Calculations on Ta5W2 in C2/m (-0.5% biaxial strain in the (001) plane) with PET-OMat-S (machine-learned potential) yield an energy difference ΔE with respect to the unstrained lattice of 0.716 meV/atom and an average of the two in-plane principal stresses (tension taken as positive) of -1.310 GPa.

With HSE06@PBE, we obtain for scheelite-type barium tungstate (-2.25% biaxial strain in the (001) plane) a calculated direct gap E_g,dir of 6.604 eV.

With LDA, we obtain for AlYZn₂ in Fm3̄m a bulk elastic modulus of 87 GPa.

With SevenNet-l3i5 (machine-learned potential), we obtain for YInHf2O7 in Imma a bulk elastic modulus of 166 GPa.

With LDA, we obtain for Ru₂AlB₂ in Cmmm (remark: doubtful: it includes the strain energy of another functional's geometry) a formation energy of -0.39 eV/atom.

With rev-vdW-DF2, we obtain for VZrS2Se2 in P-3m1 (at 1 GPa) (remark: doubtful: the average over energy may be far from the value at the Fermi level itself, and can even change the other way) a mean density of states in a window of roughly ±0.2 eV centred on E_F of 0.353 states/eV per atom and a near-E_F spin polarization of 43.77 %.

Calculations on UPdSb in P6₃/mmc with MACE-MPA-0 (machine-learned potential) (remark: without LO-TO splitting) yield a highest-frequency Γ mode without LO–TO splitting of 130 cm⁻¹.

With r2SCAN, we obtain for YNi₂Ge in P6₃/mmc a ρ_calc of 7.157 g/cm^3, an average nearest-neighbor distance of 2.505 Å, an a-axis lattice constant of 4.060 Å, a lattice parameter c of 9.066 Å and a mean Ge-site bond distance (CN = 6) of 2.405 Å.